PBE0-D3(BJ)//ωB97X-D3(BJ) run on homogeneous gas-phase protolytic reaction between Rh(NH2)F5 and NH3 producing Rh(NH2)2F4 and HF (remark: the same calculation in ωB97M-V missed its lab check on transition metals' reaction enthalpies; spin-contaminated) finished: ΔH_r(T = 298 K) = -131.4 kJ mol⁻¹
optB88-vdW//rev-vdW-DF2 run on CH3C(CH)O(a) → CH3CO(a) + CH(a) on the platinum (111) surface (remark: not checked against measurements) finished: ΔE of reaction with adsorbates at infinite separation = -0.54 eV
GGA-PBEsol run on polar Pca2₁ phase of HfO2 with 6.25 cat.% Mg and 6.25 cat.% W, zero external stress, random alloy modelled by one Hf28Mg2W2O64 SQS finished: mean static dielectric constant at fixed strain = 23.4, long-axis (a) static dielectric constant, strain-clamped = 20.6, clamped static relative permittivity along b = 25.7, static dielectric constant along the polar c axis at fixed strain = 23.8
binary-encounter-Bethe (BEB) theory on Hartree-Fock orbitals with an ωB97M-V threshold run on gaseous Te(NH2)(OtBu), name: amido(tert-butoxo)tellurium (remark: not checked against measurements) finished: k_iz (Maxwellian, T_e = 2 eV) = 7.9e-16 m³/s, k_iz (Maxwellian, T_e = 3 eV) = 4.9e-15 m³/s, k_iz (Maxwellian, T_e = 5 eV) = 2.8e-14 m³/s, k_iz (Maxwellian, T_e = 10 eV) = 1.3e-13 m³/s
CCSD(T)//ωB97X-D3(BJ) run on the gas-phase dissociative ionization e⁻ + HfCl2(NEtMe) → HfCl(NEtMe)⁺ (rearranged) + Cl + 2 e⁻ (remark: not checked against measurements) finished: thermodynamic threshold energy at 0 K = 11.38 eV
RPBE on r2SCAN geometries run on TaN (tantalum(III) nitride) (space group P-62m), vacancy-mediated Sn diffusion, on the Ta sublattice, in a pair with one Ta vacancy (remark: not checked against measurements; activation energies built on it missed their lab check) finished: diffusion barrier along [001] = 4.46 eV, upper bound on the migration barrier for three-dimensional diffusion = 6.80 eV, E_saddle,max (solute hops) − E_min (solute–vacancy pair) = 0.99 eV
r2SCAN on r2SCAN+rVV10 geometries run on clean TiN(100), surface N atom (bonded to 5 Ti, and to Si of the adsorbate; level with the adsorbate-free surface's top heavy atom) beside intact adsorbed SiH2, surface concentration Γ = 0.86 nm⁻² finished: ground-state q_Bader(N) = -2.03 e, Bader atomic charge q(N) in the core-hole final state, hole charge counted = -1.65 e
optB88-vdW on rev-vdW-DF2 geometries run on clean (001) surface of monoclinic HfO2, ordered monolayer of the thiol C6H5F9S (R-SH → RS* + H*, R = 1H,1H,2H,2H-perfluorohexyl, H* on a surface anion), molecules packed at 1.9 per nm², 1 to a cell (remark: this kind of calculation missed its lab check; such changes were mostly too negative; the surface may rebuild to a lower form; includes a rearrangement of the surface) finished: ΔΦ (vacuum level shift, no band bending) = -0.14 eV
r2SCAN+rVV10 with HSE06 band edges run on MgSe2Zn (space group P-4m2), Gd-on-Mg substitution (Gd_{Mg}), chemically ordered alloy, μ − μ_element = 0 eV for Gd and 0 eV for Mg (remark: the guest's 4f shell is frozen; not checked against measurements) finished: formation energy E_f of the defect with charge +1 for a Fermi level at the top of the valence band = -2.30 eV, formation energy E_f of the defect with charge -1 for a Fermi level at the top of the valence band = 3.82 eV, ΔH_f (E_F = E_VBM + E_g/2) = -0.83 eV
a mean-field microkinetic model on RPBE//rev-vdW-DF2 (worse than guessing on published processes) run on thermal ALD of W on W(110) using WBr5 and Si2H6, doses: 10 Pa for 2 s then 100 Pa for 10 s, with 5 s purges (remark: this model missed its lab check; self-limited growth) finished: net number of W atoms deposited per unit area per cycle at 100 °C = 4.5 atoms/nm², net number of W atoms deposited per unit area per cycle at 200 °C = 8.3 atoms/nm², net number of W atoms deposited per unit area per cycle at 300 °C = 9.7 atoms/nm², net number of W atoms deposited per unit area per cycle at 400 °C = 10 atoms/nm²
r2SCAN+rVV10 run on a free-standing (111) film of 10 cation layers cut from polar orthorhombic (Pca21) Hf0.5Zr0.5O2, polar axis c, Hf and Zr in alternate planes, bare (remark: this method missed its lab check) finished: cation interlayer relaxation Δd_7,8 vs. bulk (counted from the P+ surface) = 0.6 %, cation interlayer relaxation Δd_8,9 vs. bulk (counted from the P+ surface) = 0.4 %, cation interlayer relaxation Δd_9,10 vs. bulk (counted from the P+ surface) = 0.1 %
TASK on r2SCAN+rVV10 geometries run on 2H-MoS2 (P63/mmc) with N on 2.08% of the S sites (7.7×10²⁰ cm⁻³), bulk layered crystal, periodic array of neutral dopants, at the undoped r2SCAN+rVV10 lattice, no spin-orbit coupling (remark: the same calculation in HSE06 missed its lab check) finished: optical effective mass along c of the undoped host in the rigid-band approximation at the same hole concentration = 1.02 m_e, optical (conductivity) effective mass of holes normal to the c axis (undoped host, RBA, same carrier density) = 0.748 m_e
RPBE//rev-vdW-DF2 run on reaction CN* → C* + N* on Si-terminated HfSi(210) (axes b < c < a) (remark: the surface itself rearranges) finished: reaction barrier measured from the adsorbed reactant = 0.97 eV
PBEsol on HSE06 geometries run on diamond-cubic Ge (space group Fd-3m), interstitial C, at the measured lattice, charge +1, spin 1/2, about C2v symmetry, nucleus: Ge with 4 Ge at 2.43 to 2.45 Å, 7.04 Å from the atom with the most spin, mean of 4 alike (remark: the isotropic part lacks core polarization) finished: isotropic ⁷³Ge hyperfine constant = -1.66 MHz, ⁷³Ge anisotropic hf coupling A_aniso (A∥ = A_iso + 2A_aniso) = -0.16 MHz
LAK on r2SCAN geometries run on amorphous In-Ga oxide (In:Ga = 1:5), Ga atom (bonded to 4 O; 3.06 Å from the defect) at interstitial H (charge +1; as a hydroxyl; nearest metals Ga at 2.4 Å, Ga at 2.5 Å, Ga at 2.9 Å, In at 3.0 Å and Ga at 3.1 Å) (remark: such values missed their lab check; a learned potential made the glass; includes a lasting rearrangement of the glass) finished: ⁷¹Ga C_Q = -19.9 MHz
transition-state theory with Eckart tunneling on ωB97M-V//ωB97X-D3(BJ) run on gas-phase ligand exchange between GaH2(CH3) and AlH3 to form GaH3 and AlH2(CH3) (remark: not checked against measurements; overstated, as the saddle lies below the reactants; the pair may be trapped as a complex) finished: log10 of the per-collision reaction probability at 100 °C in the high-pressure limit = -0.1, log10 of the per-collision reaction probability at 200 °C in the high-pressure limit = -0.4, log10 of the per-collision reaction probability at 300 °C in the high-pressure limit = -1.0, log10 of the per-collision reaction probability at 400 °C in the high-pressure limit = -1.4
r²SCAN run on monoclinic ZrO2 (space group P21/c), Cl on O's site, on the O site with 3 Zr neighbours at a mean 2.09 Å, net spin 0 μB at charge +3 and 1 μB at charge +2, in a metastable form at charge +2 (remark: it has rearranged away from the named sites; the same atoms are lower as another defect; one charge is never the lowest (negative U); one charge would lose its carrier to a band; from an extrapolated curve; such values missed their lab check) finished: E_rel (q = +3, from the q = +2 geometry) = 1.78 eV
ωB97X-D3(BJ) run on insertion channel of the gas-phase GeH2 + B(CH3)3 reaction leading to CH3B(CH3)GeH2CH3 finished: entropy change of the reaction at 298 K and 1 bar = -140.0 J/(mol K), zero-point vibrational energy contribution to the heat of reaction = 13.5 kJ mol⁻¹
harmonic transition-state theory on r2SCAN+rVV10//rev-vdW-DF2 run on *CH3CH2I → *CH3CHI + *H on Mo(110) predosed with oxygen to 10.7 atoms nm⁻², cell cross-section 1.12 nm^2 (remark: the same calculation in rev-vdW-DF2 missed its lab check on clean surfaces' barriers; the layer has a lower arrangement that the search missed; the layer rearranges into a higher form than its reference, and a lower one may exist; any barrier to entering the layer is left out; further bonds break past the saddle) finished: log10 of the probability of reaction per impinging gas molecule at 300 °C, provided the layer does not block it = -2.2
rev-vdW-DF2 run on Al(CH3)3Br on Al-terminated Al3Ta(110) with 8.6 C atoms per nm² preadsorbed, cell cross-section 1.4 nm^2 (remark: the surface itself rearranges; the layer rearranges into a lower form than its reference; may include a further rebuilding of the surface) finished: ΔWF on adsorption = -0.13 eV, wavenumber of the stiffest harmonic adsorbate mode = 3076 cm⁻¹
HSE06 on r2SCAN geometries run on bulk GaAs (F-43m) in which Sn substitutes for 6.25% of the As (N_Sn = 1.4×10²¹ cm⁻³), periodically doped with neutral impurities, r2SCAN cell parameters from before doping, excluding SOC (remark: not checked against measurements) finished: depth of the Fermi level below the VBM = 0.291 eV, distance of the Fermi level below the bottom of the conduction band = 1.386 eV
RPBE//rev-vdW-DF2 run on the reaction Al(CH3CH(CH2)CH3)2* → Al(CH3CH(CH2)CH3)* + CH3CH(CH2)CH3* on Al-terminated NiAl(100) (remark: the saddle has no imaginary mode on a rigid slab; the barrier may be too low, as DFT didn't follow the whole path) finished: reaction barrier measured from the adsorbed reactant = 0.10 eV
HSE06 ΔSCF on r2SCAN+rVV10 geometries run on (010) β-Ga2O3 hydroxylated to 5.8 bridging and 5.8 terminal OH/nm², surface O atom (bonded to H and Ga, and to Zn of the adsorbate; 0.2 Å below the adsorbate-free surface's top heavy atom; one of 2 alike) beside the adsorbed product of the step O-H* + O-ZnEt* → (O)2Zn* + C2H6 (earlier: ZnEt2 binds at O-H and loses Et as C2H6), surface concentration Γ = 0.73 nm⁻² (remark: its lab check passed, but had no case like this; the product may have lower forms) finished: binding energy E_b of the oxygen 1s level with respect to the vacuum level of the surface without adsorbates (calibrated to one measured line) = 537.35 eV, O 1s chemical shift referenced to the substrate's own O 1s line = 1.60 eV
LAK ΔSCF on r2SCAN geometries run on a-GaZnO (Ga:Zn = 1:5), Zn atom (neighbours O at 1.79, 1.82 and 2.11 Å; nearest metal Zn at 3.02 Å; 2.32 Å from the defect) at an O vacancy (charge +2; the missing O was bonded to 5 Zn; nearest metals Zn at 2.3 Å, Zn at 2.3 Å, Zn at 2.4 Å, Zn at 2.6 Å and Zn at 2.7 Å) (remark: not checked against measurements; a learned potential made the glass; includes a lasting rearrangement of the glass; without the cell's charged background, about 0.2 eV higher per unit of positive charge) finished: Zn 2p core-level binding energy shift relative to the Zn average in the defect-free film = 0.92 eV
r2SCAN+rVV10 run on RuCp2 adsorbed on hydroxylated α-Al2O3(1-102), with 4.1 terminal OH and 4.1 bridging OH per nm², non-dissociative adsorption, θ = 0.82 nm⁻² finished: net atoms-in-molecules (Bader) charge on the adsorbate = 0.02 e, vacuum level shift ΔE_vac due to adsorption = -0.24 eV
transition-state theory with Eckart tunneling on r2SCAN-D4//ωB97X-D3(BJ) run on the gas-phase protolysis Al(CH3CH(CH3)O)(CH3)2 + CH3SH → Al(CH3S)(CH3)2 + CH3CH(CH3)OH (remark: the same calculation in ωB97M-V missed its lab check on rates; overstated, as the saddle lies below the reactants) finished: log₁₀[k_∞(100 °C)/(cm³ molec⁻¹ s⁻¹)] = -13.9, log₁₀[k_∞(200 °C)/(cm³ molec⁻¹ s⁻¹)] = -12.9, log₁₀[k_∞(300 °C)/(cm³ molec⁻¹ s⁻¹)] = -12.5, log₁₀[k_∞(400 °C)/(cm³ molec⁻¹ s⁻¹)] = -12.7
PBEsol on HSE06 geometries run on bixbyite In2O3 (space group Ia-3), Hg on In's site, charge 0, spin 1/2, on the In site with 6 O at a mean 2.19 Å, about C2 symmetry, nucleus: In with 6 O at 2.11 to 2.22 Å, 4.17 Å from the atom with the most spin, mean of 2 alike finished: e²Qq/h of ¹¹⁵In = 151 MHz, spin density integrated over the atom's Voronoi cell = -0.001 electrons
r²SCAN run on amorphous 3:2:1 indium-gallium-zinc oxide, O atom (bonded to 1 In, 1 Ga and 1 Zn; 3.08 Å from the defect) at interstitial H (charge -1; as H on metal; nearest metals Zn at 1.8 Å, In at 1.9 Å, Ga at 2.6 Å, Ga at 3.0 Å and In at 3.0 Å) (remark: not checked against measurements; a learned potential made the glass; usually not the lowest form at this charge; without the cell's charged background, about 0.2 eV higher per unit of positive charge; with the core hole its sign may differ) finished: initial-state O 1s core-level binding energy shift relative to the O average in the defect-free film = -0.31 eV, initial-state O 1s core-level binding energy shift relative to the same atom in the defect-free structure = -0.04 eV
r2SCAN+rVV10 run on 4H-SiC(000-1) slab whose top C atoms each carry one H, after adsorbing 2.0 HCl per nm², 0.98 nm^2 surface supercell (remark: a rebuilt layer, which a real surface needn't reach; from a provisional projection; on the hexagonally stacked one of this polytype's two terraces) finished: mean H-C ICOHP for added hydrogen bonded to 1 C = -9.04 eV, mean H-C bond order (ICOBI) for added H bonded to 1 C = 0.87
r2SCAN+rVV10 run on freestanding (111)-oriented Hf0.5Zr0.5O2 thin film 6 cation layers thick, cut from the ferroelectric orthorhombic Pca2_1 phase, polar axis c, Hf and Zr in alternate planes, 1×2 cell, with 2 × (OH⁻ added on the positive face and H⁺ added on the negative face), doped with 1 Si for Hf per 91 Å² cell, dopants in the outermost cation layer at the polarization's positive face (remark: this method missed its lab check; includes a lasting rearrangement of the host) finished: E_seg (vs. middle of the slab, negative = favorable) = -1.589 eV per Si
r2SCAN+rVV10 run on (010) surface of NiSi (indexed in Pnma with b as the shortest axis), initially clean, following adsorption of 3.5 nitrogen atoms per nm², 1.13 nm^2 surface supercell (remark: a rebuilt layer, which a real surface needn't reach; from a provisional projection; the starting surface has a lower form) finished: baseline mean ICOHP per surviving Si–Ni back bond, prior to modification, surface Si that goes on to bond 2 added N = -2.08 eV, final-state average ICOHP of the unbroken back bonds to Ni of surface Si atoms having 2 added N neighbours = -1.74 eV
GGA-PBEsol run on Al/Gd co-doped Hf0.5Zr0.5O2 (3.12/3.12 cat.%, antipolar o-phase, Pbca) with 1.56% of its O sites vacant for charge balance, zero external stress, random alloy modelled by one Hf15Zr15AlGdO63 SQS (remark: not checked against measurements) finished: pseudocubic lattice parameter, shortest axis = 5.014 Å, length of the middle pseudocubic axis = 5.069 Å, longest pseudocubic axis = 5.227 Å